Simulation summary

SrFeF4 (I4/mcm) | r²SCAN+U | average spin moment ms per Fe site including the moments it induces 4 μB
Na4Er3BiS8 (R-3m) | r2SCAN | electron effective mass m* 0.69 m0
CePdIn₅ (P4/mmm, tetragonal) | r2SCAN | calculated energy gap 0.00 eV
Ni₉PdAl₂ (P4/mmm, tetragonal) | r2SCAN | L* 85 | a* -1 | b* value 3 | colour coordinate C* (CIELAB) 3
ZnTi₃N₂ (P6₃/mmc, hexagonal) | r2SCAN | bulk modulus B0 176 GPa
YCu₁₀Zn₂ (Fmmm, orthorhombic) | r2SCAN | real part of the relative permittivity at 633 nm -14 | imaginary relative permittivity (2nk) at 633 nm 11
NbPd₉Sb₂ (P4/mmm, tetragonal) | r2SCAN | average Bader volume of Nb 12.6 Å³ | average Bader volume of Pd 16.0 Å³ | average Bader volume of Sb 17.9 Å³
Ag4GeTe3 (Cc) | r²SCAN with spin–orbit coupling | spin splitting of the valence band 12 meV | linear spin-splitting coefficient for holes 0.25 eV Å | magnitude of the conduction-band spin splitting 25 meV | coefficient α of the linear-in-k spin splitting in the conduction band 0.44 eV Å
SrZnGa2Ge (Imm2) | r2SCAN | absorption cross section per unit volume of a small sphere in water from 400 to 700 nm 11 μm²/μm³ | absorption cross section per unit volume of a small sphere in water from 700 to 1350 nm 5.2 μm²/μm³
V4Zn (I4/mmm) | r2SCAN | largest local spin moment inside an integration sphere 1.43 μB
LaMg₂Ge (P4/mmm, tetragonal) | r2SCAN | average interband contribution to Im(ε) in the 800–2500 nm range 22
P₄O₆S (P2₁/c, monoclinic) | r²SCAN+rVV10 | average Bader volume of P 11.7 Å³ | average Bader volume of O 15.5 Å³ | average Bader volume of S 32.7 Å³
C₁₇H₁₅NO₄ (P1, triclinic) | r²SCAN+rVV10 | E_f -0.12 eV per atom
WTe₂Cl₆ (P2₁/c, monoclinic) | r²SCAN+U+rVV10 | size of the spin moment per tungsten atom with spin-orbit interaction included 0.60 μB
Hf₂FeNi (P4/mmm, tetragonal) | r2SCAN | spectral position of the reflectivity minimum 440 nm | reflectance at the dip 42 %
Cs2TiSe3 (Cmcm) | r²SCAN+rVV10 | magnitude of CQ(Ti) 7.64 MHz | highest-frequency Ti NQR line 1.55 MHz
CuGaI₂Br₂ (C2, monoclinic) | r²SCAN+rVV10 | average Bader volume of Cu 16.2 Å³ | average Bader volume of Ga 14.2 Å³ | average Bader volume of I 44.5 Å³ | average Bader volume of Br 36.5 Å³
Ba2CdUS5 (Cmc21) | HSE06 | calculated energy gap 2.15 eV
KScGeS₄ (P2₁/m, monoclinic) | r²SCAN+rVV10 | volume per atom 23.6 Å³/atom
K3CdBr5 (I4/mcm) | r²SCAN+rVV10 | effective mass of conduction electrons within the a–b plane 0.49 m0 | me* along c 0.44 m0
Y₃Mg₃C (Fd-3m, cubic) | r2SCAN | Im ε_inter at ħω = 0.5 eV 37 | Im ε_inter at ħω = 0.75 eV 42 | Im ε_inter at ħω = 1 eV 35 | Im ε_inter at ħω = 1.25 eV 33 | Im ε_inter at ħω = 1.5 eV 21 | Im ε_inter at ħω = 2 eV 15
Rb₃SeF₇ (P4/mbm, tetragonal) | r2SCAN | bandgap pressure coefficient αP 0.2 meV/GPa | calculated band gap volume deformation potential -0.01 eV | calculated logarithmic volume derivative of the minimum direct bandgap 0.04 eV | bulk modulus under hydrostatic loading 27.8 GPa
BeBrCl (Ima2, orthorhombic) | r²SCAN+rVV10 shifted to the HSE06 gap | refractive index extrapolated to infinite wavelength 1.73 | ε∞ 2.98 | real part of the complex refractive index at 589 nm 1.75 | long-wavelength birefringence 0.049 | 589 nm birefringence 0.052 | constringence 49
NaH₄F₅ (I4₁/a, tetragonal) | r2SCAN | effective mass of holes in the a–b plane 40 m0 | m*h,∥c 4.4 m0